Calculated properties

compound	space group	case	theory	remark	result
CH$_{3}$CH$_{2}$OH* → CH$_{3}$CHOH* + H* on Ru(0001) precovered with 9.8 CO/nm²	-	slab cell with a surface area of 1.02 nm²	harmonic transition-state theory on r2SCAN+rVV10//rev-vdW-DF2	the same calculation in rev-vdW-DF2 missed its lab check on clean surfaces' barriers; includes a transfer of charge that depends on the cell, and is probably overstated; the barrier may be too high, as the path starts above the reactants' lowest state	log10 of the backward rate constant in s⁻¹ (300 °C, per site at unit coverages) 3.0
RuSi	Pm-3m	Cd migration by the vacancy mechanism, on Si's site, paired with a vacancy of Si, rich limits set by the pure elements or spontaneous vacancies, ignoring other compounds	PBEsol on r2SCAN geometries	the same calculation in r2SCAN missed its lab check; may not be converged with the cell's size; diffusion in real samples may be far faster	activation energy of diffusion with equilibrium vacancies (Ru-rich) 2.37 eV; activation energy of diffusion with equilibrium vacancies (Si-rich) 3.29 eV
gaseous V(SMe)4	-	name: tetrakis(methanethiolato)vanadium	G0W0@ωB97X-D3(BJ)//ωB97X-D3(BJ)	not checked against measurements	binding energy of occupied level 7 (counted from the highest, with levels of like energy grouped) 10.3 eV; binding energy of occupied level 8 (counted from the highest, with levels of like energy grouped) 10.5 eV; binding energy of occupied level 9 (counted from the highest, with levels of like energy grouped) 12.4 eV; binding energy of occupied level 10 (counted from the highest, with levels of like energy grouped) 12.8 eV; binding energy of occupied level 11 (counted from the highest, with levels of like energy grouped) 13.0 eV; binding energy of occupied level 12 (counted from the highest, with levels of like energy grouped) 14.7 eV
reaction Ir(MeCp)(cod)* → Ir(cyclo[C(CH2)CHCHCHCH])(cod)* + H* on Ir(211) precovered with 5.5 H per nm²	-	1.82 nm² cell, cod: 1,5-cyclooctadiene	RPBE//rev-vdW-DF2	the barrier may be far too high, as the path may not begin at the reactant's lowest pose; any barrier to entering the layer is left out	energy of the transition state relative to the gas-phase reactant 1.30 eV
reaction 5 TiCpCl3(g) + 27/2 Si2Cl6(g) + 5/2 H2(g) → Ti5Si3(s) + 24 SiCl4(g) + 5 CpH(g)	-	-	ωB97M(2) with measured sublimation enthalpies and rev-vdW-DF2's formation energy of the solid	the same calculation in ωB97M-V missed its lab check	reaction enthalpy at 298 K 2.10 eV
clean Al(111) + 3.6 O/nm²	-	recoil ejection of O from the surface, single trajectory, topmost O bonded to 3 Al atoms of the slab and given 9.299 eV of kinetic energy along the outward normal, 0.83 nm² supercell, T = 0 K	r2SCAN molecular dynamics	-	gain in potential energy (at 68.94 fs) 8.22 eV
Ni2Al3	P-3m1	neutral Al vacancy, rich limits set by the pure elements or spontaneous vacancies, ignoring other compounds	optB86b-vdW on r2SCAN geometries	not checked against measurements	formation energy (Ni-rich) 1.93 eV; formation energy (Al-rich) 2.96 eV
amorphous In-Ga-Zn oxide (In:Ga:Zn = 5:1:6)	-	O atom (neighbours Ga at 1.82 Å (which has 4 O), In at 2.07 Å (5 O), In at 2.13 Å (5 O); 3.49 Å from the defect) at an O vacancy holding one H (charge +1; as H on metal; the missing O was bonded to 2 In and 2 Zn; nearest metals Zn at 1.7 Å, In at 2.0 Å, In at 2.6 Å, Zn at 2.8 Å and Zn at 3.0 Å)	LAK on r2SCAN geometries	such values missed their lab check; a learned potential made the glass	quadrupole coupling C_Q of ¹⁷O 3.16 MHz; field-gradient asymmetry η 0.82
a-InGaO (In:Ga = 1:1)	-	O atom (bonded to 2 In and 2 Ga at 1.91 to 2.20 Å), melt-quench model no. 6, without defects	LAK on r2SCAN geometries	such values missed their lab check; a learned potential made the glass	quadrupole coupling C_Q of ¹⁷O 2.35 MHz
a Ga vacancy near the interface of pseudomorphic Al0.5Ga0.5N on GaN(0001)	-	3.5 Å into the Al0.5Ga0.5N from interface 2, the N face, (000-1), of GaN against Al0.5Ga0.5N, at a site bonded to 4 N	TASK	one site in one model; the defect moves or rebonds away from this site; the same calculation in HSE06 missed its lab check	effective correlation energy U (charge +3) 0.98 eV
cubic Y2O3	Ia-3	N on O's site next to a vacancy of Y, charge +1, C1 symmetry, local vibrational mode: the 3rd highest of 3 found about its light atoms	HSE06 at r2SCAN's lattice	its lab check passed, but had no case like this; the defect has a further local mode, which wasn't calculated; may lie within the host's longitudinal optical band	harmonic wavenumber 665 cm-1
amorphous SiO$_{2}$ with a surface OH density of 4.1 nm⁻²	-	reaction O-H* + O-La(C5H5)2* → (O)2La(C5H5)* + CpH (later ligand exchange; following O-H* + LaCp3 → O-La(C5H5)2* + CpH; the grafted La is bonded to one O and two OH of the surface), A$_{cell}$ = 1.45 nm²	r2SCAN+rVV10	one patch of a glass that a learned potential made	highest occupied level of the slab (before the step, relative to vacuum) -5.86 eV; lowest unoccupied level of the slab (before the step, relative to vacuum) -1.90 eV; change in the cell's outward dipole (at the transition state, from the surface before the step) -0.03 e Å
bare InP(110)	-	O atom (bonded to H and C) of intact adsorbed HCOOH, coverage 0.68 per nm²	r2SCAN ΔSCF on r2SCAN+rVV10 geometries	its lab check passed, but had no case like this; less sure, as electrons probably drifted into a level that the hole pulls down	core-level O 1s binding energy (from the vacuum level of the adsorbate-free surface, calibrated to one measured line) 538.84 eV
[Ce(C$_{2}$O$_{4}$)$_{3}$(H$_{2}$O)$_{2}$]³⁻ dissolved in water	-	dodecahedral, doublet, ligand bound by 6 carboxyl O; ligand, in any protonation state: oxalate	ωB97M-V/SMD//B3LYP-D4 with 12 explicit outer waters	-	total intrinsic atomic orbital charge on the outer waters -0.53 e
beta-Ga2O3	C2/m	C on O's site next to Li on Ga's site, charge +2, on the O site with 3 Ga at 1.84 to 1.94 Å, the O site with 4 Ga at 1.87 to 2.07 Å and the Ga site with 6 O at 1.94 to 2.08 Å, atom: O with 1 C at 1.30 Å, 1 Ga at 2.01 Å and 1 Li at 2.25 Å, part of the defect	PBEsol ΔSCF on r2SCAN geometries	such values missed their lab check	core-level O 1s binding-energy shift (relative to the mean over O's sites in the perfect crystal) 2.20 eV
theta-alumina	-	F$_{\mathrm{O}}$–Ga$_{\mathrm{Al}}$, charge 0, spin 1/2, on the Al site with 4 O at a mean 1.77 Å and the O site with 3 Al at a mean 1.83 Å, about Cs symmetry, nucleus: O with 3 Al at 1.73 to 1.88 Å, 4.11 Å from the atom with the most spin	HSE06	this charge is never the stable one	principal ¹⁷O hyperfine value (smallest in size) -9.21 MHz; principal ¹⁷O hyperfine value (middle in size) -9.22 MHz; principal ¹⁷O hyperfine value (largest in size) -11.2 MHz; core-polarization part of the isotropic ¹⁷O hyperfine coupling 0.28 MHz
reaction H$_{2}$O + Si(OH)$_{3}$(OGeF$_{3}$) → Si(OH)$_{4}$ + GeF$_{3}$(OH) in aqueous solution	-	undissociated species, c = 1 mol/L, pure H2O as implicit solvent only	DLPNO-CCSD(T)/CBS//B3LYP-D4 plus ωB97M-V/SMD solvation	checked against only a few measurements	Gibbs energy of reaction at 25 °C -9.9 kJ/mol
SiH3 adsorbed on Mo(321) precovered with 6.3 Br per nm²	-	1.11 nm² cell	r2SCAN+rVV10//rev-vdW-DF2	the same calculation in rev-vdW-DF2 missed its lab check on clean surfaces; the layer rearranges into a higher form than its reference, and a lower one may exist	formation energy (against SiH4(g) and H2(g)) -1.84 eV; change in adsorption energy from the clean surface (positive if weaker) 0.90 eV
2×1-reconstructed Si(100) slab with both atoms of every dimer singly H-terminated	-	surface Si atom (bonded to 3 Si, and to Cu of the adsorbate; 0.1 Å below the adsorbate-free surface's top heavy atom) beside the adsorbed product of the step Si-H* + Cu(dmap)2 → Si-Cu(dmap)* + Hdmap (dmap = 1-dimethylamino-2-propoxo), at a coverage of 0.85/nm²	r2SCAN+rVV10	the product may have lower forms	shortest bond length Si-Si 2.32 Å; longest bond length Si-Si 2.43 Å; bond length Si-Cu (to the adsorbate) 2.20 Å
a Si dangling bond (backed by three C) with B in place of the Si near the interface of nitrided SiO2 on the polar faces of 4H-SiC	-	0.7 Å into the 4H-SiC from interface 1, the Si face, (0001), of 4H-SiC against nitrided SiO2	HSE06	one site in one model	net spin moment (charge state -1) 1 μB; length of the B atom's shortest bond, to C (charge state -1) 1.666 Å; intrinsic atomic orbital (IAO) charge of the B atom (charge state -1) -0.05 e; largest Hirshfeld spin of one atom, on B (charge state -1) 0.29 μB
cleavage of HCO* into CO* + H* on a D0₂₃ ZrAl$_{3}$(110) slab terminated by Al	-	-	harmonic transition-state theory on optB88-vdW//rev-vdW-DF2	the same calculation in rev-vdW-DF2 missed its lab check on barriers; the barrier may be too low, as DFT didn't follow the whole path	log10 of the forward rate constant in s⁻¹ (200 °C) 2.6; log10 of the forward rate constant in s⁻¹ (300 °C) 4.5; log10 of the forward rate constant in s⁻¹ (400 °C) 5.9; log10 of the backward rate constant in s⁻¹ (300 °C, per site at unit coverages) 4.9
Sn-doped AlN (P63mc, 2.78% of Al sites substituted, 1.3×10²¹ cm⁻³)	-	periodically doped with neutral impurities, r2SCAN cell parameters from before doping, excluding SOC	r2SCAN	not checked against measurements	calculated mean energy of the minority-spin Sn s level in the gap (above the valence band edge) 4.52 eV; calculated bottom of the minority-spin Sn s level in the gap (above the valence band edge) 4.30 eV; calculated top of the minority-spin Sn s level in the gap (above the valence band edge) 4.62 eV; filling of the minority-spin Sn s level in the gap 0.0 %; share on Sn of the minority-spin Sn s level in the gap 30 %
reaction Ti(N(CH3)2)4* → Ti(CH3NCH2)(N(CH3)2)3* + H* on Si-terminated C54-TiSi2(111) precovered with 3.9 N(CH3)2 per nm²	-	slab cell with a surface area of 1.82 nm²	optB88-vdW//rev-vdW-DF2	the same calculation in rev-vdW-DF2 missed its lab check on clean surfaces' barriers; the search may have missed a lower arrangement of the layer	activation barrier from the adsorbed reactant 1.58 eV; energy of the transition state relative to the gas-phase reactant 0.72 eV
clean Si(001)-2×1, with its top layer of Ge	-	reaction Al (second layer) + Ge (top layer) → Al (top layer) + Ge (second layer) (direct exchange between the top two layers; the two bonded atoms swap places directly, with no adatom or vacancy to help), 2.36 nm² cell	RPBE//r2SCAN+rVV10	not checked against measurements; the reference surface relaxed to a lower form	activation barrier 0.93 eV